Computed values

[DFT (PBEsol)] Gd3GaO6 (Cm): E_f = -3.0 eV atom⁻¹
[SCAN] YZn2Al (R-3m): E_f = -0.4 eV atom⁻¹
[DFT-LDA] Cu2GaTlS4 (I-42m): E_f = -0.5 eV atom⁻¹
[r2SCAN meta-GGA] Al₆HfY (P6̄m2): E_f = -0.4 eV atom⁻¹
[HSE06 hybrid DFT] GaInAlBAs₄ (Pm): E_f = -0.2 eV atom⁻¹
[r²SCAN+rVV10] MoWSn₂S₈ (P3m1): E_f = -0.5 eV atom⁻¹
[r²SCAN+SOC] ZnAuZrMg (F4̄3m): E_f = -0.5 eV atom⁻¹
[DFT (PBEsol)] In3Al2N3Sb2 (R3m): E_f = -0.1 eV atom⁻¹